Computed values

We ran MACE-MPA-0 (machine-learned potential) on Nb2PbLi2O7 (I4/mmm, tetragonal) and found that its minimum optical phonon frequency ω_min at the Γ point (imaginary modes negative) is -143.3 1/cm.
We ran PBE on MgZn3O4 (I-42m) and found that its minimum optical phonon frequency ω_min at the Γ point (imaginary modes negative) is 136.5 1/cm.
We ran r²SCAN on AlY2Sc2N5 (C2/m, monoclinic) and found that its enthalpy of formation is -1.83 eV atom⁻¹.
We ran MS2 on tantalum monosulfide (TaS) (P-6m2, hexagonal) and found that its volume is 15.2 Å³ per atom.
We ran PBEsol on SrHfBi2Sb2 (Aem2) and found that its average DOS within approximately ±0.4 eV of the Fermi level is 0.523 states/eV per atom.
When BaSrSi4 (P2/m) is calculated with PBEsol, the enthalpy of formation is -0.40 eV atom⁻¹.
We ran PBEsol on a 2D sheet of TiHfS2Se2 (biaxially strained in plane by +6%) (remark: doubtful) and found that its electron affinity (EA) is 5.56 eV.
When TiVO4 (P-421m) (+2% uniaxial strain along [110]) is calculated with revPBE, the average DOS within approximately ±0.4 eV of the Fermi level is 0.367 states/eV per atom, the spin polarization near EF is 92.68 % and the maximum site-projected spin moment is 1.019 μ_B.